First-principles data

compound  system  functional  remark  (0/-1) charge transition level above the a-Y$_{2}$O$_{3}$ VBM [eV]
near-interfacial H_i defect in an a-Y$_{2}$O$_{3}$/a-SiO$_{2}$ stack  on the a-SiO$_{2}$ side, 1.3 Å from interface 1, bonds: 1 O at charge +1, 1 Si at charge -1  TASK  one site in one model; one charge is only metastable; includes a wider rearrangement of the stack; not converged with the cell's size; the same calculation in HSE06 missed its lab check  -0.21